First-principles data

amorphous InGaZnO4 with a low mass density of 4.75 g cm⁻³, O atom (bonded to 3 In; 3.88 Å from the defect) at interstitial H (charge +1; as a hydroxyl; nearest metals In at 2.6 Å, In at 2.6 Å, Zn at 3.7 Å, Zn at 3.7 Å and Zn at 3.8 Å) / r2SCAN meta-GGA (remark: not checked against measurements; a learned potential made the glass; without the cell's charged background, about 0.2 eV higher per unit of positive charge; with the core hole its sign may differ) / initial-state O 1s binding-energy shift (relative to its element's mean in the defect-free film): 0.22 eV / initial-state O 1s binding-energy shift (relative to the same atom without the defect): -0.01 eV
fifth transition state in the aqueous cleavage of the Si-N bond of Si(NHSiH3)(NH2)2-NHSiH3 (a cluster model of silicon nitride) by HF with H3O⁺, 3 further explicit waters, etchant at 1 mol/L, its parts already together, associative path; at this point: Si-N breaks / B3LYP-D4/C-PCM / Si-N distance (bond to the leaving group): 3.095 Å / magnitude of the imaginary frequency: 48 cm-1
amorphous In-Ga-Zn oxide (In:Ga:Zn = 4:2:3), O atom (bonded to 2 In and 1 Zn; 2.82 Å from the defect) at an O vacancy holding one H (charge +1; as H on metal; the missing O was bonded to 2 In and 2 Zn; nearest metals Zn at 1.8 Å, Zn at 1.9 Å, In at 2.0 Å, In at 2.6 Å and In at 3.7 Å) / HSE06 on r2SCAN geometries (remark: such values missed their lab check; a learned potential made the glass; the sign means little, as η is near 1) / quadrupole coupling C_Q of ¹⁷O: 5.88 MHz
the reaction CH3C(C)OH* → CH3C(C)O* + H* on Ru(0001) / optB88-vdW//rev-vdW-DF2 (remark: the same calculation in rev-vdW-DF2 missed its lab check) / activation barrier from the adsorbed reactant: 0.62 eV
α-cristobalite SiO2(101) with 4.9 Si-H per nm², reaction SiMe3(NMe2) → SiMe3* + NMe2* (opening one of the surface's Si-O bonds; SiMe3(NMe2) = (dimethylamino)trimethylsilane), 1.63 nm² cell, gas at 10 Pa / transition-state theory on ωB97M-V//r2SCAN+rVV10 (remark: r2SCAN+rVV10 missed its lab check on sticking probabilities; with estimated vibrations) / log10 of the rate constant of the reaction from the adsorbed state in s⁻¹ (250 °C): -7.0
wurtzite-structure AlN containing 8.33 at.% zinc and 8.33 at.% silicon relative to total cations, (0001) film, in-plane biaxial strain +3%, a single quasi-random Al40Zn4Si4N48 configuration, best (lowest) unconstrained path found for reversing P in 48 f.u. / HSE06 on r2SCAN+rVV10 geometries (remark: not checked against measurements) / switching barrier: 75.3 meV per formula unit
amorphous indium gallium zinc oxide with an atomic ratio of In:Ga:Zn = 5:1:3, O atom (of a hydroxyl; neighbours Zn at 2.03 Å (which has 4 O), Zn at 2.08 Å (4 O), In at 2.28 Å (6 O); H at 0.996 Å; 1.0 Å from the defect) at interstitial H (charge +1; as a hydroxyl; nearest metals Zn at 2.3 Å, Zn at 2.6 Å, In at 2.6 Å, In at 2.6 Å and Ga at 2.8 Å) / r2SCAN meta-GGA (remark: not checked against measurements; a learned potential made the glass; without the cell's charged background, about 0.2 eV higher per unit of positive charge; with the core hole its sign may differ) / initial-state O 1s binding-energy shift (relative to its element's mean in the defect-free film): 0.70 eV / initial-state O 1s binding-energy shift (relative to the same atom without the defect): 1.11 eV
silicon-rich hydrogenated amorphous silicon nitride (SiN:H) with 13% H (modelled as Si52N56H16), reaction Si-Si + HF → Si-F + H-Si of one molecule with one Si-Si bond, at one 2.56 Å bond picked for a low transition state, with the attacked Si bonded to 1 H, 2 N and 1 Si, and the leaving Si to 1 N and 3 Si at angles of 89°, 118° and 126° to the bond / PBE0-D3(BJ) on r2SCAN+rVV10 geometries (remark: barely checked against measurements; the glass is a bond-switching model; other bonds change too; probably about 0.2 eV too low, to judge by coupled cluster on molecules; the highest of 4 saddles; a higher saddle may lie on the way) / transition-state energy (relative to the free gas and the empty glass): 0.35 eV / activation barrier (from the molecule's lowest state beside the bond): 1.01 eV